First-principles data

formula; space group; theory; result; lab value
Ba3InSb3 (barium indium antimonide); Cmce; r2SCAN+rVV10; "density 5.26 g/cm³; energy above competing phases -2 meV/atom; cohesive energy 3.63 eV/atom"; -
ThHfO4 (thorium hafnium oxide); P2/c; r²SCAN; "density 9.68 g/cm³; energy above competing phases 48 meV/atom"; -
MgNiGe2O6; C2/c; r²SCAN; "density 5.00 g/cm³; energy above competing phases 16 meV/atom; cohesive energy 5.08 eV/atom"; -
MgAl2Si34C36; Cm; r2SCANh; "density 3.20 g/cm³; energy above competing phases 75 meV/atom"; -
Li2Ti4O9 (lithium titanium oxide); P-3c1; r²SCAN; "density 3.76 g/cm³; energy above competing phases 31 meV/atom; cohesive energy 6.28 eV/atom"; -
MoSi (molybdenum silicide); P213; r²SCAN; "density 7.18 g/cm³; cohesive energy 5.46 eV/atom; states at Fermi level 0.614 per eV per atom"; -
Li4Ni(PO4)2; P21/c; r2SCAN+U; "density 2.86 g/cm³; energy above competing phases 36 meV/atom"; -
Tl31Bi(P2O7)8; Cm; r²SCAN; "density 7.28 g/cm³; energy above competing phases 27 meV/atom; cohesive energy 4.46 eV/atom"; -
Zn2MnTe3 (zinc manganese telluride); Cmc21; r²SCAN; "density 5.32 g/cm³; energy above competing phases 17 meV/atom; cohesive energy 2.72 eV/atom"; -
hafnium pyroarsenate; P212121; r²SCAN; "density 4.47 g/cm³; energy above competing phases 32 meV/atom; cohesive energy 5.24 eV/atom"; -
Sr7Ag24BeF48; Cm; r²SCAN; "density 5.12 g/cm³; energy above competing phases 77 meV/atom; cohesive energy 3.63 eV/atom; states at Fermi level 0.16 per eV per atom"; -
chalcopyrite cadmium silicon arsenide; -; r²SCAN; "density 5.03 g/cm³; energy above competing phases -48 meV/atom; cohesive energy 3.07 eV/atom"; density = 5.12 g/cm³ (chalcopyrite, X-ray density, X-ray diffraction)